DFT results

SrAg2SiS3Se [P1] by GGA-PBEsol → heat of formation -0.85 eV atom⁻¹